Formula	Space group	Theory	Remark	Result
double perovskite Sr2InTaO6(111) slab	-	r2SCAN	perhaps lowered by a distortion	E_surf 1.34 J m⁻²
Cu2GeSe4	I-42m	r2SCAN	-	computed E_gap 0.00 eV